compound	symmetry	theory	result
Ba₂RhIrO₆	C2/m, monoclinic	r2SCAN meta-GGA	magnitude of m_s(Rh) with SOC 0.15 μB
HfMnSi₂	Immm, orthorhombic	r2SCAN meta-GGA	magnitude of m_s(Mn) with SOC 2.08 μB
Bi2CmO4Br	P4/mmm	r2SCAN meta-GGA	abs(m_s) on Cm (SOC) 6.31 μB
Li₄PaSe₄	C2/m, monoclinic	r2SCAN meta-GGA	magnitude of m_s(Pa) with SOC 0.89 μB
strontium chromium rhenium oxide (Sr₂CrReO₆)	Fm3̄m, cubic	r2SCAN+U	magnitude of m_s(Cr) with SOC 2.25 μB; magnitude of m_s(Re) with SOC 0.82 μB; spin contribution to the total magnetic moment with SOC 1.06 μB per formula unit
LaPuNIBr₂	C2/m, monoclinic	r2SCAN+rVV10	magnitude of m_s(Pu) with SOC 3.99 μB
Sn₂MoF₈	P1̄, triclinic	r2SCAN+U+rVV10	magnitude of m_s(Mo) with SOC 1.09 μB; spin contribution to the total magnetic moment with SOC 2.00 μB per formula unit
Ti2FeIr2AgAl2	P-4m2	r2SCAN meta-GGA	magnitude of m_s(Fe) with SOC 2.09 μB
Rb₃CeBi₂S₆	C2/m, monoclinic	r2SCAN+rVV10	magnitude of m_s(Ce) with SOC 0.99 μB; spin contribution to the total magnetic moment with SOC 0.99 μB per formula unit
Ac₂Mn₂As₂O₃	I4/mmm, tetragonal	r2SCAN meta-GGA	magnitude of m_s(Mn) with SOC 3.64 μB; magnitude of m_s(As) with SOC 0.15 μB; spin contribution to the total magnetic moment with SOC 8.00 μB per formula unit
AgIrCl6	C2	r2SCAN+rVV10	magnitude of m_s(Ag) with SOC 0.33 μB; magnitude of m_s(Ir) with SOC 0.40 μB
Y₂MnIr₄Si₃	P4̄m2, tetragonal	r2SCAN meta-GGA	magnitude of m_s(Mn) with SOC 3.34 μB